Calculated properties

Within PBE+U, monoclinic Sr3CoTa2O9 in C2, #5 is found to have a magnetic moment of 0.20 Bohr magnetons per atom. trigonal GaAlN2 in P3m1, #156 ((0001) in-plane biaxial strain of +1%) was studied in PBE, where its theoretical bandgap equals 2.80 eV. Within PBE, SrMnPt in Pmc21 is found to have a lattice parameter a of 4.391 Å, a lattice parameter b of 8.304 Å and a c lattice constant of 7.555 Å. A 2D form of VReS4 (in-plane strain: -1%, biaxial) was studied in GLLB-SC, where its electron band mass equals 0.52 m0.